{"compound": "solid Ca(C11H14F6NO3)2 (C11H14F6NO3 has SMILES CCOCCOCCN=C(C=C([O-])C(F)(F)F)C(F)(F)F)", "system": "molecular crystal, sp. gr. P21, primitive cell with 4 formula units, hypothetical packing borrowed from the Ba analogue", "method": "r2SCAN-D4//rev-vdW-DF2", "remark": "the same calculation in rev-vdW-DF2 missed its lab check on differences between like compounds", "static sublimation energy (no vibrations) [kJ/mol]": 126.8, "sublimation enthalpy at 298 K (estimated as the static energy minus 2RT) [kJ/mol]": 121.8, "D4 dispersion part of the static sublimation energy [kJ/mol]": 94.7}
{"compound": "sublimation 1/3 Al3(CH2SiMe3)6H3(s) → AlC8H23Si2(g) (CH2SiMe3 has SMILES C[Si](C)(C)[CH2-])", "system": "molecular crystal, sp. gr. P21/c, Z_prim = 4, one ordered configuration of the disordered crystal", "method": "rev-vdW-DF2", "remark": "this method missed its lab check on differences between like compounds; this functional's sublimation energies depend on the pseudopotentials", "static sublimation energy (no vibrations) [kJ/mol]": 150.9, "sublimation enthalpy at 298 K (estimated as the static energy minus 2RT) [kJ/mol]": 146.0}
{"compound": "solid Sn(C5H8NS2)(tBu)2Cl (C5H8NS2 has SMILES S=C([S-])N1CCCC1)", "system": "molecular crystal, sp. gr. P21/c, Z_prim = 8, one ordered configuration of the disordered crystal", "method": "rev-vdW-DF2", "remark": "this method missed its lab check on differences between like compounds; this functional's sublimation energies depend on the pseudopotentials", "static sublimation energy (no vibrations) [kJ/mol]": 137.9, "sublimation enthalpy at 298 K (estimated as the static energy minus 2RT) [kJ/mol]": 132.9, "energy to separate the crystal into unrelaxed molecules [kJ/mol]": 143.3, "energy change of a free molecule on relaxing from its shape in the crystal [kJ/mol]": -5.4}
{"compound": "solid Y(C17H29)2(BH4) (C17H29 has SMILES CC(C)(C)c1cc(C(C)(C)C)[c-](C(C)(C)C)c1)", "system": "hypothetical molecular crystal built by substitution into the Tm analogue's structure, C2/c, 2 f.u. per primitive cell", "method": "r2SCAN+rVV10//rev-vdW-DF2", "remark": "the same calculation in rev-vdW-DF2 missed its lab check on differences between like compounds", "static sublimation energy (no vibrations) [kJ/mol]": 165.1, "sublimation enthalpy at 298 K (estimated as the static energy minus 2RT) [kJ/mol]": 160.1}
{"compound": "reaction HgI₂(cr) = HgI₂(g)", "system": "layered, space group I41/amd, Z = 8 per primitive cell", "method": "r2SCAN+rVV10//rev-vdW-DF2", "remark": "the same calculation in rev-vdW-DF2 missed its lab check on differences between like compounds", "static sublimation energy (no vibrations) [kJ/mol]": 87.3, "sublimation enthalpy at 298 K [kJ/mol]": 83.6}
{"compound": "solid Cr(C9H12O3)(CO)3 (C9H12O3 has SMILES COc1cc(OC)cc(OC)c1)", "system": "molecular crystal, space group R3c, 2 formula units per primitive cell", "method": "rev-vdW-DF2", "remark": "this method missed its lab check on differences between like compounds; this functional's sublimation energies depend on the pseudopotentials", "static sublimation energy (no vibrations) [kJ/mol]": 135.4, "sublimation enthalpy at 298 K [kJ/mol]": 128.5, "energy to separate the crystal into unrelaxed molecules [kJ/mol]": 145.6, "energy change of a free molecule on relaxing from its shape in the crystal [kJ/mol]": -10.3}
{"compound": "solid Y(hfac)3(C4H6N2)2 (C4H6N2 has SMILES Cn1ccnc1)", "system": "molecular crystal, space group C2/c, 2 formula units per primitive cell, hypothetical packing copied from the Dy analogue, an ordered model of a disordered crystal", "method": "r2SCAN+rVV10//rev-vdW-DF2", "remark": "the same calculation in rev-vdW-DF2 missed its lab check on differences between like compounds", "static sublimation energy (no vibrations) [kJ/mol]": 194.2, "sublimation enthalpy at 298 K [kJ/mol]": 187.0}
{"compound": "solid MnSn(C12H26N2)(C5H5)(CO)2 (C12H26N2 has SMILES CC([N-]C(C)(C)C)C(C)[N-]C(C)(C)C)", "system": "molecular crystal, sp. gr. P21/c, Z_prim = 4, one ordered configuration of the disordered crystal", "method": "r2SCAN-D4//rev-vdW-DF2", "remark": "the same calculation in rev-vdW-DF2 missed its lab check on differences between like compounds", "static sublimation energy (no vibrations) [kJ/mol]": 128.7, "sublimation enthalpy at 298 K (estimated as the static energy minus 2RT) [kJ/mol]": 123.8, "D4 dispersion part of the static sublimation energy [kJ/mol]": 87.1}
{"compound": "solid Fe(C7H9O)(C5H5) (C7H9O has SMILES CC(O)c1cc[cH-]c1)", "system": "I41cd molecular crystal with 8 formula units in the primitive unit cell", "method": "r2SCAN+rVV10//rev-vdW-DF2", "remark": "the same calculation in rev-vdW-DF2 missed its lab check on differences between like compounds", "static sublimation energy (no vibrations) [kJ/mol]": 117.4, "sublimation enthalpy at 298 K (estimated as the static energy minus 2RT) [kJ/mol]": 112.4}
{"compound": "solid Ce(C13H23)3 (C13H23 has SMILES C=C(C=C([CH2-])C(C)(C)C)C(C)(C)C)", "system": "molecular crystal, space group P-1, 2 formula units per primitive cell", "method": "r2SCAN-D4//rev-vdW-DF2", "remark": "the same calculation in rev-vdW-DF2 missed its lab check on differences between like compounds", "static sublimation energy (no vibrations) [kJ/mol]": 146.5, "sublimation enthalpy at 298 K (estimated as the static energy minus 2RT) [kJ/mol]": 141.5, "D4 dispersion part of the static sublimation energy [kJ/mol]": 112.9}
{"compound": "the sublimation 1/2 Zr2(C8H20N2Si)4(s) → ZrC16H40N4Si2(g) (C8H20N2Si has SMILES CC(C)[N-][Si](C)(C)[N-]C(C)C)", "system": "molecular crystal, space group P21/c, 4 formula units per primitive cell", "method": "r2SCAN-D4//rev-vdW-DF2", "remark": "the same calculation in rev-vdW-DF2 missed its lab check on differences between like compounds", "static sublimation energy (no vibrations) [kJ/mol]": 167.9, "sublimation enthalpy at 298 K (estimated as the static energy minus 2RT) [kJ/mol]": 162.9}
{"compound": "solid C19H46N3SbSi3 (SMILES CC(C)(C)[N]1[Sb]2[N](C(C)(C)C)[Si](C)(C)C([Si]1(C)C)[Si](C)(C)[N]2C(C)(C)C)", "system": "P21/c molecular crystal with 4 formula units in the primitive unit cell", "method": "r2SCAN-D4//rev-vdW-DF2", "remark": "the same calculation in rev-vdW-DF2 missed its lab check on differences between like compounds", "static sublimation energy (no vibrations) [kJ/mol]": 122.6, "sublimation enthalpy at 298 K (estimated as the static energy minus 2RT) [kJ/mol]": 117.7, "D4 dispersion part of the static sublimation energy [kJ/mol]": 90.7}